LAK + Boltzmann transport with a constant mean free path gives Pd₅CdP [P4/mmm, tetragonal] (r2SCAN lattice parameters and atomic positions) (remark: the same calculation in r2SCAN missed its lab check; the mean Hall coefficient's sign depends on the scattering that is assumed) a Hall carrier density at 295 K from the absolute value of the average Hall coefficient of 2.65 ×10²² cm⁻³ and a Hall mobility per nm of mean free path at 295 K of 1.47 cm² V⁻¹ s⁻¹.
LAK + Boltzmann transport with a constant mean free path predicts that CrB-type ZrPt (r2SCAN-relaxed structure, a < c < b) (remark: the same calculation in r2SCAN missed its lab check; the lattice has imaginary phonons at 295 K in one or more functionals) has a Hall carrier density at 295 K from the absolute value of the average Hall coefficient of 2.20 ×10²² cm⁻³ and a Hall mobility per nm of mean free path at 295 K of 1.55 cm² V⁻¹ s⁻¹.
HSE06 + Boltzmann transport with a constant mean free path predicts that IrGe₄ [P3₁21, trigonal] (r2SCAN lattice parameters and atomic positions) (remark: the same calculation in r2SCAN missed its lab check; so anisotropic that a polycrystal's value can lie far from the mean) has a Hall carrier density at 295 K from the absolute value of the average Hall coefficient of 0.313 ×10²² cm⁻³.
r2SCAN + Boltzmann transport with a constant mean free path gives LiTi₃S₆ [P-3m1, trigonal] (r2SCAN lattice parameters and atomic positions) (remark: this method missed its lab check; without dispersion, so weakly bound layers or chains may lie too far apart; so anisotropic that a polycrystal's value can lie far from the mean; numerically unsure, as it hardly conducts in one direction) a Hall carrier density at 295 K from the absolute value of the average Hall coefficient of 0.761 ×10²² cm⁻³.